CCSD(T)//ωB97X-D3(BJ) run on gas-phase dissociative ionization e⁻ + Ti(OMe)4 → Ti(OMe)3 + OCH3⁺ (rearranged) + 2 e⁻ (remark: not checked against measurements) finished: thermodynamic threshold energy at 0 K = 11.30 eV
PBE0-D3(BJ)//ωB97X-D3(BJ) run on gas-phase dissociative electron attachment e⁻ + Hf(OMe)4(PMe3) → Hf(OMe)3(PMe3)⁻ (as loosely held pieces) + OCH3 (remark: not checked against measurements) finished: thermodynamic threshold energy at 0 K = 4.82 eV
B2GP-PLYP-D3(BJ)//ωB97X-D3(BJ) run on the gas-phase dissociative electron attachment e⁻ + Cu(nacnac)(PF3) → Cu(PF3)⁻ + nacnac, nacnac: N,N'-dimethyl-2,4-pentanediiminato (remark: not checked against measurements; spin-contaminated) finished: thermodynamic threshold energy at 0 K = 3.65 eV
CCSD(T)//ωB97X-D3(BJ) run on gas-phase dissociative ionization e⁻ + GaCl2(OiPr) → GaCl(OiPr)⁺ + Cl + 2 e⁻ (remark: not checked against measurements) finished: thermodynamic threshold energy at 0 K = 11.70 eV
ωB97M-V//ωB97X-D3(BJ) run on gas-phase dissociative electron attachment e⁻ + Ge(MeCp)2 → Ge(MeCp)⁻ (rearranged) + MeCp (remark: not checked against measurements) finished: thermodynamic threshold energy at 0 K = 2.17 eV
B2GP-PLYP-D3(BJ)//ωB97X-D3(BJ) run on gas-phase ion-pair formation e⁻ + La(NH2)(NEtMe)2 → La(NEtMe)2⁺ (rearranged) + NH2⁻ + e⁻ (remark: not checked against measurements) finished: thermodynamic threshold energy at 0 K = 7.76 eV
CCSD(T)//ωB97X-D3(BJ) run on gas-phase dissociative ionization e⁻ + AlMe2(CH2SiMe3) → AlMe(CH2SiMe3)⁺ (rearranged) + CH3 + 2 e⁻ (remark: not checked against measurements) finished: thermodynamic threshold energy at 0 K = 9.27 eV
B2GP-PLYP-D3(BJ)//ωB97X-D3(BJ) run on gas-phase dissociative ionization e⁻ + Zr(NMe2)(OH)3 → Zr(OH)3 + NMe2⁺ (rearranged) + 2 e⁻ (remark: not checked against measurements) finished: thermodynamic threshold energy at 0 K = 9.47 eV